DFT results

A (11-20) slab of Au2In3Sn (No. 160) (7.0 Å thick layer) was studied in DFT (PBE), where its vacuum work function equals 3.99 eV.
Within DFT (PBEsol), a (110) slab of B20 PtAl (No. 198) (10.3 Å thick layer) is found to have a vacuum work function of 4.63 eV.